Formula; System; Theory; Remark; Dissociation energy (T = 0 K) [eV]
gas-phase fragmentation of the CoHF₂⁻ anion to CoHF⁻ and atomic fluorine; -; ωB97M-V//ωB97X-D3(BJ); not checked against measurements; 4.91
gas-phase dissociation TiCp(NH2)2⁻ → TiCp(NH2) + NH2⁻; -; ωB97M-V//ωB97X-D3(BJ); not checked against measurements; 3.19
fragmentation pathway [SnF₃Cl]⁺ → SnF₃ + [Cl]⁺ (gas phase); -; ωB97M-V//ωB97X-D3(BJ); not checked against measurements; 4.08
gas-phase dissociation AlHEt⁺ → AlEt + H⁺; -; ωB97M-V//ωB97X-D3(BJ); not checked against measurements; 8.96
elimination of a neutral I atom from gaseous NOI⁻ (a loosely bound anionic complex) to form NO⁻; -; ωB97M-V//ωB97X-D3(BJ); not checked against measurements; 2.94
loss of OH from gas-phase MoCl₂(OH)⁺ to form MoCl₂⁺; -; ωB97M-V//ωB97X-D3(BJ); not checked against measurements; 4.43
gas-phase dissociation SnF4(CO)⁺ (in loosely held pieces) → SnF3(CO)⁺ + F; -; ωB97M-V//ωB97X-D3(BJ); "not checked against measurements; DFT may falsely share the charge between the ion's pieces"; 1.12
the gas-phase dissociation InF3(NHMe2)⁺ (in loosely held pieces) → InF2(NHMe2) + F⁺; -; ωB97M-V//ωB97X-D3(BJ); not checked against measurements; 13.04
gas-phase dissociation HMe-amd⁺ → CH3NHCNCH3 + CH3⁺; parent molecule: N,N'-dimethylacetamidine; ωB97M-V//ωB97X-D3(BJ); not checked against measurements; 5.72
the gas-phase dissociation TeHI⁺ → TeI⁺ + H; -; ωB97M-V//ωB97X-D3(BJ); not checked against measurements; 2.45
fragmentation pathway [IrOI₂]⁺ → IrI₂ + [O]⁺ (gas phase); -; ωB97M-V//ωB97X-D3(BJ); "not checked against measurements; unsure, as CCSD(T) disagrees; a ground state's spin is unsure"; 8.85
removal of one neutral NH₃ fragment from the free TiF₂(NH₃)⁻ ion to leave TiF₂⁻; -; ωB97M-V//ωB97X-D3(BJ); "not checked against measurements; spin-contaminated"; 0.39
gas-phase dissociation BMe2Br⁺ → BMe2⁺ + Br; -; ωB97M-V//ωB97X-D3(BJ); not checked against measurements; 0.39
gas-phase reaction TaF₄(NH₂)⁻ → TaF₃(NH₂) + F⁻; -; ωB97M-V//ωB97X-D3(BJ); not checked against measurements; 3.69
removal of one neutral NiPr₂ fragment from the free SiCl₃(NiPr₂)⁻ ion to leave SiCl₃⁻; -; ωB97M-V//ωB97X-D3(BJ); not checked against measurements; 1.28
loss of OH from gas-phase NbO(OH)₃⁺ to form NbO(OH)₂⁺; -; ωB97M-V//ωB97X-D3(BJ); not checked against measurements; 2.43